Simulation summary

We ran DFT-r2SCAN on cubic Sc2OsIr (#225) and found that its magnetic moment is 0.00 μB per atom. We ran r2SCAN+D4 on monoclinic VCO4 (#12) and found that its density is 2.67 g/cm³.